Pt4Ti2HfP4 (I-42m, #121); r2SCAN; crystallographic density D_x 9.819 g/cc; ⟨d_NN⟩ 2.489 angstrom; a-axis lattice constant 5.895 angstrom; cell length c 11.47 angstrom; P-site bond distance averaged over the first neighbor shell 2.657 angstrom
Ga2Co2LaB (P4/mmm, #123); PET-OMat-S (machine-learned potential); bulk elastic modulus 110 GPa
AgAcOSe (P4/nmm, #129); MS2; mean atomic volume 21 Å³/atom
Li2GeSe2Te (Imm2); r2SCAN; calculated VBM–CBM gap 1.3 eV
CdMgZn3STe4 (Cm); MACE-MPA-0 (machine-learned potential); G_Hill 18.15 GPa; Young's modulus E in the Hill approximation 47.82 GPa; highest Γ-point phonon frequency of the simulation cell 266.8 cm^-1; alloy formation enthalpy from the Imm2 parent compounds CdZn4STe4 and CdMg4STe4 15.65 meV/atom; Hill-averaged Poisson ratio 0.317; longitudinal wave speed c_L in a polycrystal 3.733 km s⁻¹
SnAgPd2 (P4/mmm, #123), lattice parameters set to Au2AgSn values; SCAN; D(E) averaged from about 0.2 eV below to about 0.2 eV above E_F 0.385 states/eV per atom
Hg4CdSe2Te3 (Imm2); r2SCAN; lowest zone-center optical phonon frequency (negative if imaginary) 11.47 cm^-1
TiPtNiZn (I-4m2), -0.75% uniaxial strain along [100]; HSE06 (remark: without LO-TO splitting); maximum zone-center phonon frequency (no LO-TO splitting) 279 cm^-1
PbSiS4 (I-4); PET-OMat-S (machine-learned potential); bulk elastic modulus 12 GPa
Au3Cs3P2 (R-3m, #166), [11-20] axis strained uniaxially by +2.25%; HSE06; calculated smallest direct gap 1.788 eV; elastic strain energy 0.609 meV/atom; tension-positive uniaxial stress 0.255 GPa
BaCa2Ag (P4/mmm); LDA; ΔH_f -0.1 eV/atom
V4NbZr (F-43m, #216), [111] axis strained uniaxially by -0.5%; r2SCAN; D(E) averaged from about 0.2 eV below to about 0.2 eV above E_F 1.812 states/eV per atom; elastic strain energy -0.016 meV/atom; tension-positive uniaxial stress 0.036 GPa
Al3AuCa3Ge2 (P-62m, #189); PBEsol; D(E) averaged from about 0.2 eV below to about 0.2 eV above E_F 0.181 states/eV per atom; G_Hill 56.57 GPa; Young's modulus E in the Hill approximation 133.4 GPa; c11 131.0 GPa; c12 32.84 GPa; c13 36.85 GPa
PbB2S2OF2 (Cm); r2SCAN+rVV10; mean atomic volume 15 Å³/atom
AgSc2F8 (C2/m, #12); PBEsol; bulk elastic modulus 76 GPa
PdOsAs (F-43m, #216); PET-OMat-S (machine-learned potential); mean atomic volume 16 Å³/atom
Ru2CaGeAs (I4mm, #107), (100) plane strained biaxially by +0.5%; rVV10; D(E) averaged from about 0.2 eV below to about 0.2 eV above E_F 0.583 states/eV per atom; elastic strain energy 0.496 meV/atom; direction-averaged in-plane stress σ_ip (positive for tension) 0.834 GPa
BaSrAg2S2Se (Cm); PBEsol; longitudinal wave speed c_L in a polycrystal 3.808 km s⁻¹; aggregate shear-wave velocity V_S 2.014 km s⁻¹; Debye temperature Θ_D from the average sound velocity 226.9 K
In3TlFr2Cl6 (Amm2, #38); PBEsol (remark: doubtful: the cells may differ in a second way, such as a distortion that only some of them made, so their differences needn't come from the stated change); mean atomic volume 36 Å³/atom
PtPd3Si2 (I-42d, #122); r2SCAN; ΔH_f -0.7 eV/atom
Ti2Ba3S6 (I4/mmm, #139), (001) plane strained biaxially by -1%; r2SCAN; magnetic moment per atom 0.1 μB/atom
BiCa2K2As (P4mm, #99), (001)-plane biaxial strain: +1.5%, cell clamped out of plane; PBEsol; elastic strain energy 2.195 meV/atom; direction-averaged in-plane stress σ_ip (positive for tension) 0.632 GPa
RuTi2Si2 (Immm, #71), (001)-plane biaxial strain: +1.6%, cell clamped out of plane; HSE06; lowest zone-center optical phonon frequency (negative if imaginary) 133.7 cm^-1
CuSrGe (P6_3/mmc, #194), (11-20) plane strained biaxially by -0.8%; PET-MAD-S 1.6 (machine-learned potential); lowest zone-center optical phonon frequency (negative if imaginary) 73.17 cm^-1
Cs2KCo3Se6 (C2/m), +2.4% biaxial strain in the (100) plane; HSE06; a-axis lattice constant 6.348 angstrom; b-axis length 11.39 angstrom; cell length c 8.183 angstrom; crystallographic density D_x 5.618 g/cc; ⟨d_NN⟩ 2.689 angstrom; shortest Se nearest-neighbour distance 2.436 angstrom
Ge2Sn4SiC (Amm2, #38), [100] axis strained uniaxially by -1.6%; r2SCAN; D(E) averaged from about 0.2 eV below to about 0.2 eV above E_F 0.141 states/eV per atom; elastic strain energy 1.745 meV/atom; tension-positive uniaxial stress -1.292 GPa
La2FeAlO6 (I4/m), +1.5% biaxial strain in the (001) plane; PBEsol (remark: not the ground state; doubtful: two programs disagree under PBEsol); calculated VBM–CBM gap 0.2 eV
IrHfLiGe (F-43m, #216), +4.5% shear, axes [001] and [110]; r2SCAN; ⟨d_NN⟩ 2.621 angstrom; shortest Ir nearest-neighbour distance 2.629 angstrom; longest Ir–X distance (X = first-shell neighbor) 2.762 angstrom
Nb2CaO6 (C2/m, #12), (001) plane strained biaxially by +1%; r2SCAN; a-axis lattice constant 10.09 angstrom; b-axis length 3.854 angstrom; cell length c 7.200 angstrom; crystallographic density D_x 4.267 g/cc; ⟨d_NN⟩ 1.917 angstrom; shortest O nearest-neighbour distance 1.804 angstrom [experimental value: unstrained Nb2CaO6 (orthorhombic, Pbcn): density = 4.7 g/cm³ (single crystal, directly measured, not X-ray, direct density measurement)]
Al2GaIn3N6 (P3m1, #156); vdW-DF-C09 (remark: doubtful: it includes the strain energy of another functional's geometry); ΔH_f -0.7 eV/atom
inverse Heusler Mn2FeAl (F-43m); PBEsol (remark: doubtful); magnetic moment per atom 0.3 μB/atom
Bi2Ga2Fr2O (C2/m, #12); HSE06; crystallographic density D_x 7.146 g/cc; ⟨d_NN⟩ 2.592 angstrom; a-axis lattice constant 13.20 angstrom; b-axis length 4.585 angstrom; cell length c 9.159 angstrom; lattice angle β of the conventional cell 121.3 degrees